Task: estimate the PBEsol+DMFT result for Cr2TiTe2Se2 (space group Cm) (-1% uniaxial strain along [100]).
Answer: calculated band gap 0.0 eV

Q: What does DD-RSH-CAM give for NbNO2F6 (space group C2/m, no. 12)?
A: The calculated band gap is 10.2 eV.

Q: What does TPSS give for Sc2PSe (space group Pmmn, no. 59) (constrained to the Sc2AsSe lattice)?
A: The calculated band gap is 0.0 eV.

Task: estimate the r²SCAN result for zirconium monosilicide (space group Cmmm, no. 65) (constrained to the TaSi lattice).
Answer: calculated band gap 0.0 eV
Experimentally, unstrained ZrSi (phase not stated) has a band gap of 0 eV (metallic, no gap).

Task: estimate the HSE result for Zr8V (space group I4/mmm, no. 139) (remark: not the ground state; doubtful).
Answer: calculated band gap 0.0 eV

Task: estimate the HSE06+D3(BJ) result for C12H16CdN2O8 (space group C2/m, no. 12) (3 GPa).
Answer: calculated band gap 4.6 eV

Q: What does r²SCAN give for Cd4SSe2Te (space group I-4m2, no. 119)?
A: The calculated band gap is 0.0 eV.

Q: What does DFT-LDA give for Ag2PdO2 (space group Immm, no. 71)?
A: The calculated band gap is 0.0 eV.

Task: estimate the HSE result for Sc2In3AlN6 (space group P3m1, no. 156) (+2.4% (0001) biaxial strain).
Answer: calculated band gap 2.3 eV

Q: What does rVV10 give for C6H3I2NSe3 (space group P-1, no. 2)?
A: The calculated band gap is 0.3 eV.

Task: estimate the HSE result for HfTiSi (space group P4/nmm, no. 129).
Answer: calculated band gap 0.0 eV

Q: What does r²SCAN give for MnCo4Al5 (space group P4/mmm, no. 123) (constrained to the MnCo4Ga5 lattice)?
A: The calculated band gap is 0.0 eV.